substrate-free Hf₀.₅Zr₀.₅O₂ film 6 cation layers thick, cut parallel to the (001) plane of the tetragonal P42/nmc crystal, 3.6 × 3.6 × 5.2 Å cell setting, Hf/Zr ordered in alternate layers, 1 excess O bound as peroxide per 26 Å² of each surface by r2SCAN on r2SCAN+rVV10 geometries (remark: not checked against measurements; it may have no barrier to the lower form; only metastable) → surface formation energy (mean of both faces, relative to the crystal and free O2 at 0 K) 1.47 J/m^2, ΔE vs. bulk m-phase (P21/c) and free O₂ at 0 K 504.4 meV per cation, absolute value of the vacuum-level discontinuity across the film 0.00 eV